Calculated properties

At the HLE17 level, RaPdCl6 (space group R-3m) shows a hole effective mass mh* harmonically averaged over directions of 2.030 m_0.
According to SevenNet-l3i5+D3(BJ) (machine-learned potential), Zn3S2Se (space group R3m) has a cell volume per atom of 20.6 Å³ per atom.